MgPt2Zn6 [C2/m] was studied in r2SCAN meta-GGA, where its states at Fermi level with spin-orbit coupling equals 0.22 per eV per atom and its cohesive energy with spin-orbit coupling equals 2.72 eV/atom.
La2NiIr4Sb3 [P-4m2] was studied in r2SCAN meta-GGA, where its states at Fermi level with spin-orbit coupling equals 0.39 per eV per atom.
Within r²SCAN+rVV10, Y6Sb3PSe2 [C2/m] is found to have a states at Fermi level with spin-orbit coupling of 0.31 per eV per atom.
AgAu2Zn2 [P4/mbm] was studied in r2SCAN meta-GGA, where its states at Fermi level with spin-orbit coupling equals 0.25 per eV per atom.
HfRhCu4 [F-43m] was studied in r2SCAN meta-GGA, where its states at Fermi level with spin-orbit coupling equals 0.74 per eV per atom and its cohesive energy with spin-orbit coupling equals 4.78 eV/atom.
TaNb14Sb [P4/mmm] was studied in r2SCAN meta-GGA, where its states at Fermi level with spin-orbit coupling equals 1.10 per eV per atom.
Within r2SCAN meta-GGA, Ti4Cu3Au [P4mm] is found to have a states at Fermi level with spin-orbit coupling of 0.53 per eV per atom.
Zr5NiPb3 [P63/mcm] was studied in r2SCAN meta-GGA, where its states at Fermi level with spin-orbit coupling equals 0.84 per eV per atom.